We ran LDA on C54 TiSi2(100) surface (5.9 Å film) and found that its surface formation energy is 2.47 J/m². When Mg2Cd2HgTe3Se2 in C2 is calculated with vdW-DF-cx (remark: doubtful: it includes the strain energy of another functional's geometry), the ΔH_mix relative to Mg2Cd2HgTe5 (C2) and Mg2Cd2HgSe5 (C2) is 19.69 meV/atom. When N substituting for O (site 5 of 5) in SiO2 in C2, no. 5 (6.25% N) is calculated with r2SCAN, the a is 6.858 angstrom, the length of lattice vector b is 7.606 angstrom, the unit-cell edge length c is 6.837 angstrom, the mean distance between the dopant and its 2 nearest neighbours is 1.680 angstrom and the volumetric strain based on volume per atom is 1.360 %. We ran PBE on neutral interstitial In in TlInP2S7 in C2, no. 5 (33-atom cell) and found that its maximum displacement of a host atom from its unrelaxed position is 0.291 angstrom. When the (110) surface of HfSnS4 in Imma (7.8 Å film) is calculated with LDA, the VBM depth below vacuum is 6.33 eV. We ran PET-MAD-S 1.6 (machine-learned potential) on AuTlSe2 in I-4m2 and found that its volume is 25.6 Å³/atom. When a sheet of Ge2SSe in P21/m (4 layers) is calculated with LDA, the EA is 3.94 eV. When Na substituting for Ca (site 3 of 3) in rhombohedral Ca3SiO5 in R3m, no. 160 (1 in 9) is calculated with HSE06@PBE, the theoretical largest energy gap near the Fermi level is 3.079 eV, the theoretical gap between the highest occupied and lowest unoccupied levels is 2.097 eV, the total spin magnetic moment of the cell is 1 Bohr magnetons and the maximum spin magnetic moment on a single atom is 0.299 Bohr magnetons. We ran PBE on InGaPAs in P3m1 and found that its volume is 25.1 Å³/atom. When vacancy-ordered double perovskite Cs2SnI6(111) surface (20.0 Å film) is calculated with PET-OMAD-S (machine-learned potential), the surface formation energy is 0.04 J/m². When sudburyite (PdSb) in P63/mmc is calculated with revPBE, the electronic density of states near the Fermi level (within about 0.2 eV) is 0.430 states/eV per atom and the average band velocity magnitude at E_F is 8.156 10⁵ m/s. When MnBiFe2O6 in R3, no. 146 is calculated with PBEsol (remark: not the ground state), the electronic density of states near the Fermi level (within about 0.4 eV) is 0.539 states/eV per atom, the spin polarization ratio near the Fermi energy is -63.49 % and the maximum spin magnetic moment on a single atom is 3.757 Bohr magnetons. We ran PBEsol on TiNbGe4(110) surface in F222, no. 22 (4.3 Å film) and found that its electronic density of states near the Fermi level (within about 0.2 eV) is 0.582 states/eV per atom. We ran LDA on quartz-type GeO2(0001) surface (5.6 Å film) and found that its surface formation energy is 1.98 J/m². When zircon-type ZrSiO4(110) surface (9.4 Å film) is calculated with PBE, the EA is 3.60 eV. We ran r2SCAN on SrMgSe2(110) surface in P4/mmm, no. 123 (5.9 Å film) and found that its avg. NN distance r_NN is 2.767 angstrom, its film thickness (nucleus to nucleus) is 3.186 angstrom and its shortest nearest-neighbor distance is 2.557 angstrom. We ran vdW-DF on a sheet of SnPtSe4 in C2/m (2 layers) and found that its EA is 5.12 eV. When Co2NiSi6(11-20) surface in P-3m1, no. 164 (7.5 Å film) is calculated with PBEsol, the WF is 5.06 eV. We ran r²SCAN0 on Na substituting for Cd in pseudocubic CdIn2Se4 (under +1% of biaxial strain in the (001) plane, 1 in 4) and found that its theoretical gap between the highest occupied and lowest unoccupied levels is 0.000 eV. We ran revTPSS on V2Pt5NiSi8 in Pm and found that its electronic density of states near the Fermi level (within about 0.4 eV) is 0.457 states/eV per atom, its spin polarization ratio near the Fermi energy is -1.08 % and its maximum spin magnetic moment on a single atom is 1.166 Bohr magnetons. When a sheet of BAs in P63/mmc (3 layers) is calculated with rev-vdW-DF2, the avg. NN distance r_NN is 1.958 angstrom and the mean interlayer d-spacing is 3.706 angstrom. We ran PBEsol0 on AlInN2 in P-4m2 and found that its theoretical energy gap is 2.76 eV. Experiment gives Al0.5In0.5N (alloy, wurtzite, P63mc) an optical gap of 2.56 eV (film, sputtered on sapphire, degenerate n-type 10^20-10^21 cm-3, Burstein-Moss shifted). We ran PBE+D3 on Ga4AlSb5(11-20) surface in R3m, no. 160 (8.7 Å film) and found that its EA is 3.77 eV. When a neutral Si vacancy in MoSiC2 in R3m (28-atom cell, from the pure elements) is calculated with PBE, the defect formation enthalpy ΔH_f is 3.47 eV.